First-principles data

LuTiO3 (space group Pnma) by r2SCAN+U -> stiffness matrix element C44 59.4 GPa, stiffness matrix element C55 76.7 GPa, stiffness matrix element C66 93.2 GPa
Sc4CuC2S (space group P-6m2) by DFT (r2SCAN) (remark: metallic, and in good metals electrons carry most of the heat) -> bulk/shear modulus ratio 2.08, longitudinal sound velocity v_L 6.83 km s⁻¹, transverse acoustic velocity 3.70 km s⁻¹, average speed of sound 4.13 km s⁻¹, T_D 492 K, minimal lattice thermal conductivity (k_min) 1.3 W/mK
LiAcPt2Si2 (space group P-3m1) by DFT (r2SCAN) -> principal component of the electric field gradient at the silicon site -1.86 ×10²¹ V/m², quadrupole asymmetry parameter for silicon 0.00
ScMn6Ga6 (space group Imm2) by DFT (r2SCAN) -> electron occupation of the 3d subshell per scandium atom 1.9, E_F-referenced center of mass of the occupied Sc 3d partial DOS -2.03 eV, electron occupation of the 3d subshell per manganese atom 5.7, E_F-referenced center of mass of the occupied Mn 3d partial DOS -2.80 eV, electron occupation of the 4s subshell per gallium atom 1.3, E_F-referenced center of mass of the occupied Ga 4s partial DOS -6.55 eV
ilmenite NiTiO3 (space group R-3) by r2SCAN+U -> electron effective mass for density of states calculations 13 m₀, conduction band effective density of states N_c at 300 K 1.1e+21 per cm³, E(next same-spin CB) − E(lowest CB) 0.01 eV, hole effective mass 9.7 m₀, density-of-states mass m_d* for holes 15 m₀, effective DOS N_v (T = 300 K) 1.5e+21 per cm³
Sr2Ag2In (space group C2/m) by DFT (r2SCAN) -> energy width ΔE of the hyperbolic window 0.00 eV, mean imaginary dielectric constant ε₂ due to interband transitions at wavelengths of 800 to 2500 nm 38
KHgMnBr6 (space group P-31c) by r2SCAN+U+rVV10 -> plasma frequency ω_p 0.51 eV, r.m.s. Fermi speed 0.71 ×10⁵ m/s, bulk resistivity × electron mean free path 150 ×10⁻¹⁶ Ω m², ω_p,min 0.13 eV, largest intraband plasma frequency 0.61 eV, best-axis ρλ 104 ×10⁻¹⁶ Ω m²
BiCrO3 (space group Pnma) by r2SCAN+U -> bulk/shear modulus ratio 2.18, longitudinal sound velocity v_L 5.91 km s⁻¹, transverse acoustic velocity 3.16 km s⁻¹, average speed of sound 3.53 km s⁻¹, T_D 463 K, minimal lattice thermal conductivity (k_min) 1.3 W/mK
PbGdAgTe3 (space group P2_1/m) by r2SCAN+rVV10 -> principal component of the electric field gradient at the silver site 0.73 ×10²¹ V/m², quadrupole asymmetry parameter for silver 0.14, principal component of the electric field gradient at the lead site -10.9 ×10²¹ V/m², quadrupole asymmetry parameter for lead 0.23, principal component of the electric field gradient at the gadolinium site -3.45 ×10²¹ V/m², quadrupole asymmetry parameter for gadolinium 0.64
C12H12CdO6 (space group C2/c) by r2SCAN + spin-orbit coupling -> spin splitting ΔE_VB 0.00 meV, k-linear spin-splitting coefficient of the valence band 0.00 eV Å, conduction-band spin splitting Δ_c 0.00 meV, conduction-band spin-splitting coefficient α 0.00 eV Å
SrIrF6 (space group R-3) by DFT (r2SCAN) -> linear pressure coefficient of E_g -15.8 meV/GPa, calculated hydrostatic deformation potential of the gap (dE_g/dlnV) 0.20 eV, calculated V(∂E_g^dir/∂V) 0.26 eV, d ln M/d ln V 0.01, bulk modulus B 12.7 GPa
KTlHg2F8 (space group P2/m) by DFT (r2SCAN) -> energy separation between the two highest valence bands 0.00 eV
Mg5ZnIn2 (space group I4/mmm) by DFT (r2SCAN) -> real part of the dielectric function at 633 nm -36, imaginary permittivity ε″ at 633 nm 16
CaAg2AlF8 (space group P2/m) by r2SCAN shifted to the HSE06 gap -> calculated absorption edge offset above E_g 0.06 eV, direct absorption edge (α = 10 μm⁻¹) 1.01 eV, direct absorption coefficient at 589 nm 0.40 per μm, ideal solar cell efficiency η (thickness L = 0.5 μm, direct absorption) 16.8 %
C13H15IO4 (space group P1) by r2SCAN+rVV10 shifted to the HSE06 gap -> zero-frequency electronic refractive index 1.73, ε_∞ 2.99, RI at 589 nm 1.76, long-wavelength birefringence 0.121, birefringence at 589 nm 0.134, V_d 34
Sr2Zn3Ga4Sn (space group P-4m2) by DFT (r2SCAN) -> principal component of the electric field gradient at the strontium site 2.34 ×10²¹ V/m², quadrupole asymmetry parameter for strontium 0.72, modulus of the strontium nuclear quadrupole coupling e²Qq/h 17.3 MHz, position of the highest-frequency peak in the strontium NQR spectrum 2.76 MHz, principal component of the electric field gradient at the tin site -9.82 ×10²¹ V/m², quadrupole asymmetry parameter for tin 0.00
HfCu2Au (space group Pmmn) by DFT (r2SCAN) -> ⟨V_Bader⟩(Hf) 13.0 Å^3, ⟨V_Bader⟩(Cu) 13.5 Å^3, ⟨V_Bader⟩(Au) 20.8 Å^3
Ba3NbAs4 (space group Pnma) by r2SCAN+rVV10 -> calculated band gap 0.00 eV
TbPdSb (space group P6_3/mmc), 121Sb Mössbauer resonance by DFT (r2SCAN) -> isomer shift at Sb nuclei (InSb standard) 2.39 mm/s, Sb quadrupole coupling constant 3.15 mm/s, principal component of the electric field gradient at the antimony site -7.18 ×10²¹ V/m², quadrupole asymmetry parameter for antimony 0.00
GaAm2SbO7 (space group Imma) by DFT (r2SCAN) -> volume 12.7 Å^3/atom
K3CrW2O9 (space group P-3m1) by r2SCAN+U shifted to the HSE06 gap -> zero-frequency electronic refractive index 2.26, ε_∞ 5.11, RI at 589 nm 2.37, long-wavelength birefringence 0.027, birefringence at 589 nm 0.032, V_d 15
BaIr2PdGa4 (space group R-3m) by DFT (r2SCAN) -> calculated band gap 0.00 eV
MnP3 (space group Pnma) by DFT (r2SCAN) -> shear modulus of elasticity 93.4 GPa, Young's modulus E 218 GPa, Poisson's ratio σ 0.17, mass density 4.18 g/cm^3, bulk modulus B 98.0 GPa, A^U 1.6
C18H12Dy2O14 (space group P-1) by r2SCAN+rVV10 -> stiffness matrix element C44 9.8 GPa, stiffness matrix element C55 14.7 GPa, stiffness matrix element C66 22.8 GPa, stiffness matrix element C14 5.9 GPa, stiffness matrix element C15 -6.9 GPa, stiffness matrix element C16 -14.6 GPa